DFT results

Al2AsSb (space group Amm2)
functional: DFT (r2SCAN)
DOS within ~0.4 eV of E<sub>F</sub>: 0.313 states/eV per atom

CuNZr<sub>3</sub> (space group Cmcm)
functional: DFT (r2SCAN)
DOS within ~0.4 eV of E<sub>F</sub>: 0.627 states/eV per atom

Ag3As2O8 (space group P-1), neutral Ag vacancy (5-fold site), 26-atom cell
functional: DFT (r2SCAN)
DOS within ~0.4 eV of E<sub>F</sub>: 0.268 states/eV per atom

Mo<sub>3</sub>TiV<sub>4</sub> (space group P4/mmm), neutral titanium-site vacancy, 32-atom cell
functional: hybrid DFT (HSE06)
DOS within ~0.4 eV of E<sub>F</sub>: 0.895 states/eV per atom

BiCa<sub>2</sub>S (space group R-3m), oxygen substituting for sulfur, 1 in 7
functional: DFT (r2SCAN)
DOS within ~0.4 eV of E<sub>F</sub>: 0.176 states/eV per atom

Ag<sub>8</sub>MgSn<sub>2</sub> (space group C2/m)
functional: DFT (LDA)
DOS within ~0.4 eV of E<sub>F</sub>: 0.283 states/eV per atom

SeV<sub>2</sub> (space group P4/nmm), bromine substituting for selenium, 1 in 8
functional: r²SCAN+rVV10
DOS within ~0.4 eV of E<sub>F</sub>: 0.770 states/eV per atom

Hf<sub>5</sub>ScSi<sub>4</sub> (space group P4/m), neutral hafnium-site vacancy (6-fold site), 40-atom cell
functional: mBEEF
DOS within ~0.4 eV of E<sub>F</sub>: 0.683 states/eV per atom

FePt<sub>12</sub>V<sub>3</sub> (space group P4/mmm), gold substituting for platinum (site 2 of 5), 8.33% Au
functional: DFT (PBEsol)
DOS within ~0.4 eV of E<sub>F</sub>: 1.106 states/eV per atom
spin polarization near E<sub>F</sub>: 22.61 %
net magnetic moment of the simulation cell (spin only): 7.745 μB
highest spin magnetic moment among all atomic sites: 3.291 μB

Hf2ZrIrAu2Al3 (space group Amm2), Ti substituting for Zr, 1 in 4
functional: DFT (PBEsol)
DOS within ~0.4 eV of E<sub>F</sub>: 0.563 states/eV per atom

Y2Pt4ZnGa3 (space group C222)
functional: DFT (r2SCAN)
DOS within ~0.4 eV of E<sub>F</sub>: 0.450 states/eV per atom

AsGa<sub>6</sub>N<sub>3</sub>P<sub>2</sub> (space group Pm), neutral lithium in an interstitial position, 24-atom cell
functional: r²SCAN+D4
DOS within ~0.4 eV of E<sub>F</sub>: 0.120 states/eV per atom

Co<sub>4</sub>NbSi<sub>4</sub>TaTi<sub>2</sub> (space group Pmm2)
functional: DFT (LDA)
DOS within ~0.4 eV of E<sub>F</sub>: 0.883 states/eV per atom

Ag<sub>4</sub>LuO<sub>8</sub>Sc (space group I-4)
functional: optB88-vdW
DOS within ~0.4 eV of E<sub>F</sub>: 0.520 states/eV per atom

BIr<sub>2</sub>LaZn<sub>2</sub> (space group P4/mmm), strontium substituting for lanthanum, 1 in 4
functional: hybrid DFT (HSE06)
DOS within ~0.4 eV of E<sub>F</sub>: 0.262 states/eV per atom

Ba<sub>3</sub>O<sub>9</sub>TaZr<sub>2</sub> (space group P-3m1), chlorine substituting for oxygen (next to 2 Zr), 1 in 18
functional: r²SCAN+rVV10
DOS within ~0.4 eV of E<sub>F</sub>: 0.215 states/eV per atom

In<sub>3</sub>Ti<sub>5</sub> (space group Cmmm), tin substituting for indium (next to 4 In and 8 Ti), 1 in 12
functional: hybrid DFT (HSE06)
DOS within ~0.4 eV of E<sub>F</sub>: 0.737 states/eV per atom

1T-NbSe<sub>2</sub>, scandium substituting for niobium, 25% Sc
functional: HSEsol
DOS within ~0.4 eV of E<sub>F</sub>: 0.315 states/eV per atom

Cu<sub>2</sub>GeS<sub>2</sub>Te<sub>2</sub>Zn (space group Fmm2), aluminum substituting for germanium, 1 in 4
functional: DFT (PBEsol)
DOS within ~0.4 eV of E<sub>F</sub>: 0.182 states/eV per atom

Nb<sub>14</sub>WZn (space group P4/mmm)
functional: DFT (r2SCAN)
DOS within ~0.4 eV of E<sub>F</sub>: 1.029 states/eV per atom

Ge<sub>3</sub>NZr<sub>5</sub> (space group P6<sub>3</sub>/mcm), carbon substituting for nitrogen, 1 in 4
functional: DFT (PBEsol)
DOS within ~0.4 eV of E<sub>F</sub>: 0.472 states/eV per atom

CN<sub>2</sub>Zr<sub>3</sub> (space group P-6m2), fluorine substituting for nitrogen (site 1 of 2), 1 in 12
functional: BEEF-vdW
remark: doubtful: the average over energy may be far from the value at the Fermi level itself, and can even change the other way
DOS within ~0.4 eV of E<sub>F</sub>: 0.279 states/eV per atom

Hf2CoNiSi4 (space group Pm)
functional: TASK
DOS within ~0.4 eV of E<sub>F</sub>: 0.297 states/eV per atom

Ag<sub>2</sub>BaBi<sub>2</sub> (space group P-1)
functional: hybrid DFT (HSE06)
DOS within ~0.4 eV of E<sub>F</sub>: 0.257 states/eV per atom